Simulation summary

Within MACE-MPA-0 (machine-learned potential), half-Heusler MnAuSb (remark: not the ground state) is found to have a lowest zone-centre optic mode frequency (negative when imaginary) of 112.1 1/cm.
β-quartz SiO2 ((0001) plane strained biaxially by +2.4%) was studied in Tersoff (force field), where its strain-induced change in total energy equals 5.348 meV/atom and its average in-plane normal stress (+ tensile, − compressive) equals 2.517 GPa.
HfMoPt8 intermetallic [P-1, no. 2] was studied in PET-MAD-S 1.6 (machine-learned potential), where its lowest zone-centre optic mode frequency (negative when imaginary) equals 66.26 1/cm.
Within PET-OMat-S (machine-learned potential), Cd5S2Se2Te [R-3m, no. 166] is found to have a cell volume per atom of 23.5 Å3/atom.
Within MACE-MPA-0 (machine-learned potential), SiNb3C2N2 [P-6m2] (remark: without LO-TO splitting) is found to have an ω_max(Γ) of 622 1/cm.
lithium tin tungsten sulfide (Li6SnWS8) [P-42m, no. 111] (cell parameters taken from Li6GeWS8) was studied in PET-MAD-S 1.6 (machine-learned potential), where its stiffness matrix element C44 equals 0.69 GPa.
zirconium titanium silicide (ZrTiSi2) [Pmm2, no. 25] (under 15 GPa) was studied in DFT-LDA, where its mean density of states in a window of roughly ±0.2 eV centred on EF equals 0.470 states/eV per atom and its ⟨vF⟩ equals 5.397 10⁵ m/s.
Within DFT-LDA, a two-dimensional crystal of zirconium telluride (ZrTe5) is found to have a vacuum work function of 4.65 eV.